monoclinic C9H15ClN2O3 (space group P21, no. 4) by r²SCAN+rVV10 -> dE_g/dP -121 meV/GPa, calculated derivative of the band gap with respect to ln V 1.80 eV, calculated hydrostatic deformation potential of the lowest direct gap (dE/d ln V) 1.80 eV, B 14.8 GPa
monoclinic Pb2V5O12 (space group P2/c, no. 13) by r²SCAN+U -> dE_g/dP -26.8 meV/GPa, calculated derivative of the band gap with respect to ln V 1.12 eV, calculated hydrostatic deformation potential of the lowest direct gap (dE/d ln V) 1.19 eV, d ln M/d ln V 0.10, B 41.8 GPa
orthorhombic Rb2AgI3 (space group Pnma, no. 62) by r²SCAN+rVV10 -> dE_g/dP 76.9 meV/GPa, calculated derivative of the band gap with respect to ln V -1.15 eV, calculated hydrostatic deformation potential of the lowest direct gap (dE/d ln V) -1.04 eV, B 15.0 GPa
cubic TcC3O3Cl (space group I-43m, no. 217) by r²SCAN+rVV10 -> dE_g/dP -35.0 meV/GPa, calculated derivative of the band gap with respect to ln V 0.51 eV, calculated hydrostatic deformation potential of the lowest direct gap (dE/d ln V) 0.51 eV, B 14.7 GPa
cubic TaMnCoGa (space group F-43m, no. 216) by r²SCAN -> dE_g/dP 2.8 meV/GPa, calculated derivative of the band gap with respect to ln V -0.66 eV, calculated hydrostatic deformation potential of the lowest direct gap (dE/d ln V) -0.02 eV, B 233 GPa
monoclinic CaMgCrO4F (space group C2/c, no. 15) by r²SCAN+U -> dE_g/dP 3.0 meV/GPa, calculated derivative of the band gap with respect to ln V -0.27 eV, calculated hydrostatic deformation potential of the lowest direct gap (dE/d ln V) -0.37 eV, d ln M/d ln V 0.18, B 89.7 GPa
Ba2SrCrN4 (space group Pmmn) by r²SCAN -> dE_g/dP 21.7 meV/GPa, calculated derivative of the band gap with respect to ln V -1.48 eV, calculated hydrostatic deformation potential of the lowest direct gap (dE/d ln V) -1.51 eV, B 68.2 GPa
monoclinic LiAl(NH2)4 (space group P21/c, no. 14) by r²SCAN+rVV10 -> dE_g/dP 150 meV/GPa, calculated derivative of the band gap with respect to ln V -2.43 eV, calculated hydrostatic deformation potential of the lowest direct gap (dE/d ln V) -2.43 eV, B 16.2 GPa
tetragonal BaSrTe4 (space group P4/nbm, no. 125) by r²SCAN+rVV10 -> dE_g/dP -16.5 meV/GPa, calculated derivative of the band gap with respect to ln V 0.58 eV, calculated hydrostatic deformation potential of the lowest direct gap (dE/d ln V) 1.71 eV, B 34.8 GPa
Nb3TeICl6 (space group P3m1) by r²SCAN+rVV10 -> dE_g/dP 6.4 meV/GPa, calculated derivative of the band gap with respect to ln V -0.13 eV, calculated hydrostatic deformation potential of the lowest direct gap (dE/d ln V) -0.13 eV, B 19.6 GPa
orthorhombic PdGeS (space group Pca21, no. 29) by r²SCAN -> dE_g/dP 25.0 meV/GPa, calculated derivative of the band gap with respect to ln V -2.95 eV, calculated hydrostatic deformation potential of the lowest direct gap (dE/d ln V) -4.05 eV, B 118 GPa
TlC4O2F2 (space group P-1) by r²SCAN -> dE_g/dP -230 meV/GPa, calculated derivative of the band gap with respect to ln V 3.34 eV, calculated hydrostatic deformation potential of the lowest direct gap (dE/d ln V) 3.29 eV, B 14.5 GPa
half-Heusler ScPtSb by r²SCAN -> dE_g/dP 9.4 meV/GPa, calculated derivative of the band gap with respect to ln V -1.16 eV, calculated hydrostatic deformation potential of the lowest direct gap (dE/d ln V) -8.43 eV, B 124 GPa
triclinic C12H14I6N2 (space group P-1, no. 2) by r²SCAN+rVV10 -> dE_g/dP -70.8 meV/GPa, calculated derivative of the band gap with respect to ln V 0.77 eV, calculated hydrostatic deformation potential of the lowest direct gap (dE/d ln V) 0.52 eV, B 10.9 GPa
tetragonal MgCdSe2 (space group I-42d, no. 122) by r²SCAN+rVV10 -> dE_g/dP 65.4 meV/GPa, calculated derivative of the band gap with respect to ln V -3.42 eV, calculated hydrostatic deformation potential of the lowest direct gap (dE/d ln V) -3.42 eV, B 52.2 GPa
orthorhombic CaAu2SiTe4 (space group I222, no. 23) by r²SCAN+rVV10 -> dE_g/dP -291 meV/GPa, calculated derivative of the band gap with respect to ln V 6.55 eV, calculated hydrostatic deformation potential of the lowest direct gap (dE/d ln V) 6.55 eV, B 22.5 GPa
monoclinic Hf2ZrS6 (space group C2/m, no. 12) by r²SCAN+rVV10 -> dE_g/dP -188 meV/GPa, calculated derivative of the band gap with respect to ln V 5.15 eV, calculated hydrostatic deformation potential of the lowest direct gap (dE/d ln V) 4.73 eV, B 27.4 GPa
Sr2Nb2O7 (space group Cmc21) by r²SCAN -> dE_g/dP 7.8 meV/GPa, calculated derivative of the band gap with respect to ln V -0.78 eV, B 99.5 GPa
Ag2HgSiSe2S2 (space group Fmm2) by r²SCAN -> dE_g/dP 28.2 meV/GPa, calculated derivative of the band gap with respect to ln V -1.56 eV, calculated hydrostatic deformation potential of the lowest direct gap (dE/d ln V) -1.99 eV, B 55.3 GPa
monoclinic WTeBr9 (space group P21/m, no. 11) by r²SCAN+U+rVV10 -> dE_g/dP -102 meV/GPa, calculated derivative of the band gap with respect to ln V 1.20 eV, calculated hydrostatic deformation potential of the lowest direct gap (dE/d ln V) 1.16 eV, d ln M/d ln V -0.17, B 11.8 GPa
triclinic Na4ZnP6O18·6H2O (space group P-1, no. 2) by r²SCAN -> dE_g/dP 61.9 meV/GPa, calculated derivative of the band gap with respect to ln V -1.97 eV, calculated hydrostatic deformation potential of the lowest direct gap (dE/d ln V) -1.92 eV, B 31.8 GPa
monoclinic KCrZrS4 (space group Pm, no. 6) by r²SCAN -> dE_g/dP -54.4 meV/GPa, calculated derivative of the band gap with respect to ln V 1.89 eV, calculated hydrostatic deformation potential of the lowest direct gap (dE/d ln V) 1.81 eV, d ln M/d ln V 0.16, B 34.8 GPa
monoclinic BaTi(AsO4)2 (space group C2/m, no. 12) by r²SCAN -> dE_g/dP 12.3 meV/GPa, calculated derivative of the band gap with respect to ln V -0.61 eV, calculated hydrostatic deformation potential of the lowest direct gap (dE/d ln V) -0.79 eV, B 49.2 GPa
orthorhombic BaZnSnS4 (space group Fdd2, no. 43) by r²SCAN+rVV10 -> dE_g/dP 23.0 meV/GPa, calculated derivative of the band gap with respect to ln V -0.87 eV, calculated hydrostatic deformation potential of the lowest direct gap (dE/d ln V) -0.87 eV, B 37.9 GPa